compound & space group & system & method & remark & result \\
\hline
YSc$_{2}$Hf$_{3}$Ir$_{6}$ & Immm & - & DFT (PBEsol) & - & mean atomic volume 17.1 Å3/atom \\
La$_{3}$ZnAl$_{3}$Si$_{2}$ & P-62m & (10-10) surface plane, film 12.5 angstroms in thickness & DFT-LDA & - & vacuum work function 2.70 eV \\
Ni$_{3}$Se$_{4}$O$_{10}$Cl$_{2}$ & C2/m & Sb dopant on a Se site (Sb$_{\mathrm{Se}}$), 1 of 8 replaced & DFT (PBEsol) & not the ground state & net spin magnetic moment per cell 11 μ_B; largest on-site spin moment 1.511 μ_B \\
Ca2LaYGa4SiGe3 & Cm & - & r²SCAN+SOC & doubtful: it includes the strain energy of another functional's geometry & ΔE$_{f}$ -0.66 eV per atom \\
Sr$_{2}$Cu$_{4}$ZnSi$_{3}$ & C222 & Ga dopant on a Si site (Ga$_{\mathrm{Si}}$) (4-fold site), 1 of 9 replaced & r²SCAN+SOC & doubtful: it includes the strain energy of another functional's geometry & substitution energy E$_{sub}$ -0.04 eV \\
NbW$_{2}$Se$_{6}$ & Cm & - & vdW-DF2 & - & electronic DOS in a window of about ±0.4 eV centered on the Fermi energy 0.407 states/eV per atom \\
MnBiS2Br & C2/m & neutral S vacancy (4-fold site), 30-atom cell & DFT (PBEsol) & not the ground state & net spin magnetic moment per cell 30 μ_B; largest on-site spin moment 4.337 μ_B \\
Ta$_{4}$Cr$_{3}$ & Cmmm & W dopant on a Ta site (W$_{\mathrm{Ta}}$) (15-fold site), 1 of 16 replaced & r2SCAN meta-GGA & - & substitution energy E$_{sub}$ 0.43 eV \\
TaNbCAs & P-6m2 & Bi substituting for As (next to 6 Nb), 1 in 8 & HSE06 hybrid DFT & - & substitution energy E$_{sub}$ 2.52 eV \\
CoPSe & Pca2$_{1}$ & As dopant on a P site (As$_{\mathrm{P}}$), 1 of 8 replaced & DSH & - & theoretical largest gap near E$_{F}$ 1.930 eV; theoretical energy gap between occupied and unoccupied states 1.930 eV \\
Ag$_{4}$CuAl$_{3}$ & P2/m & (110) surface plane, film 12.3 angstroms in thickness & HSE06 hybrid DFT & doubtful: it includes the strain energy of another functional's geometry & surface energy per unit area 0.81 J/m² \\
La$_{6}$PAs$_{5}$ & C2/m & (010) surface plane, film 6.5 angstroms in thickness & GAM & - & electronic DOS in a window of about ±0.2 eV centered on the Fermi energy 0.840 states/eV per atom \\
Ti6C3N2 & C2/m & (110) surface, 4.3 Å film & SG4 & - & vacuum work function 2.86 eV \\
K$_{4}$MgCdSn$_{2}$ & P-6m2 & (11-20) surface plane, film 7.8 angstroms in thickness & HSE06 hybrid DFT & - & theoretical E$_{g}$^dir 0.174 eV \\
Sr2MnTeO6 & I4/m & (100) surface, 11.2 Å film & r2SCAN meta-GGA & not the ground state & largest on-site spin moment 3.340 μ_B \\
K$_{4}$Pd$_{2}$H$_{6}$BrCl & Imm2 & - & DFT (PBEsol) & - & mean atomic volume 18.2 Å3/atom \\